First-principles data

Formula & Symmetry & Functional & Result \\
\hline
CsTlAgCl$_3$ & P2$_1$/m & r2SCAN+rVV10 & electron DOS effective mass 1.4 mₑ; effective density of states in the conduction band at 300 K 4e+19 cm^-3; ΔE to next CB 0.65 eV; hole eff. mass 4.6 mₑ; hole DOS mass m$_{dh}$ 6.8 mₑ; 300 K effective density of valence-band states N$_V$ 4.4e+20 cm^-3 \\
LiScVF$_6$ & P4$_2$nm & r2SCAN+U & average electron effective mass 14.00 mₑ \\
Rb2NiPdCl6 & Fm-3m & r2SCAN+U & Cl NQR frequency ν$_{NQR}$ (highest line) 18.9 MHz \\
Rb$_3$MgNi$_2$F$_9$ & P$\bar{3}$m1 & HSE06 & theoretical smallest direct gap 6.40 eV \\
ScHf$_2$Ti$_3$ & P$\bar{6}$2m & r2SCAN & worst-axis resistivity scaling figure of merit ρ$_0$ × λ 22.3 ×10⁻¹⁶ Ω m²; current spin polarisation P 1 % \\
ordered K$_{1.5}$Na$_{0.5}$MoO$_4$ & C2/c & r2SCAN & average Bader volume of K 19.5 Å^3; average Bader volume of Na 8.3 Å^3; average Bader volume of Mo 11.0 Å^3; average Bader volume of O 18.5 Å^3 \\
TaFe$_6$P$_4$ & P$\bar{6}$m2 & r2SCAN & closest Fe–P contact distance 2.16 Å; closest Ta–P contact distance 2.68 Å \\
AgZn$_2$Te$_3$ & Cc & r2SCAN+rVV10 & 4d-projected local density of states at the Fermi level per eV per silver atom 0.28; 3d-projected local density of states at the Fermi level per eV per zinc atom 0.023; 5s-projected local density of states at the Fermi level per eV per tellurium atom 0.005; 5p-projected local density of states at the Fermi level per eV per tellurium atom 0.72 \\